Calculated properties

zinc telluride, As interstitial defect by r²SCAN+rVV10 → nearest-neighbour As–Zn distance, charge state +1 2.31 angstrom, nearest-neighbour As–Zn distance, charge state 0 2.34 angstrom, nearest-neighbour As–Zn distance, charge state -1 2.31 angstrom